{"formula": "(0001) face of ruthenium with 25% of its hcp hollows filled by oxygen in a 2×2 superstructure", "case": "surface O atom (bonded to 3 Ru, and to Hf of the adsorbate; 0.2 Å above the adsorbate-free surface's top heavy atom) beside the adsorbed product of the step Hf(NMe2)4 → Hf(NMe2)3* + NMe2*, 0.99 nm⁻² coverage", "xc": "r²SCAN+rVV10", "remark": "the product may have lower forms", "minimum O–Ru bond length [Å]": 2.08, "longest O–Ru bond length [Å]": 2.10, "length of the O-Hf bond to the adsorbed species [Å]": 2.12}